Computed values

Q: What does HISS give for K2TaAlO6 (Fm-3m) (-1.5% uniaxial strain along [001])?
A: The computed E_g is 0.00 eV.

Q: What does MGGAC give for Cs4Sr2Cl4IBr3 (Amm2)?
A: The computed E_g is 5.79 eV.

Task: estimate the hybrid DFT (HSE06) result for TaTiNbW4Cr (Cm).
Answer: computed E_g 0.00 eV

Task: estimate the hybrid DFT (HSE06) result for SrIrRhO6 (P-31m) (remark: doubtful: the run may have ended in a false, metastable or unconverged electronic or spin state).
Answer: computed E_g 0.00 eV